First-principles data

Formula, System, Functional, Remark, "Base-10 logarithm of the per-site rate (s⁻¹, per free site) of barrier crossing from the gas at 1 Torr and 400 °C"
"OH-terminated α-cristobalite SiO₂(101), 4.9 single SiOH/nm²", "reaction O-AlEt2* + O3 → O-AlEt(CH2CH2-OOOH)* (oxidant's insertion; following O-H* + AlEt3 → O-AlEt2* + C2H6; the grafted Al is bonded to one O and one OH of the surface), 1.63 nm² cell", transition-state theory on ωB97M-V//r²SCAN+rVV10, not checked against measurements; a higher saddle may lie on the way; a lower path may exist; a spin crossing wasn't calculated; one determinant describes ozone poorly, 3.8